{"compound": "diffusion of subsurface S toward the Si/Ti-terminated TiSi(210) surface", "system": "axes b < c < a, 1.0 S atoms/nm², from its most stable site up to 2.15 Å deep to that on the surface", "method": "RPBE + harmonic transition-state theory on rescaled rev-vdW-DF2 geometries and vibrations", "remark": "not checked against measurements; metastable, as a structure with a displaced host atom lies over 1 eV lower; the saddle leads to a state with a displaced host atom", "rate constant at 200 °C expressed as log₁₀(k/s⁻¹)": 10.5, "rate constant at 300 °C expressed as log₁₀(k/s⁻¹)": 11.0, "rate constant at 400 °C expressed as log₁₀(k/s⁻¹)": 11.3}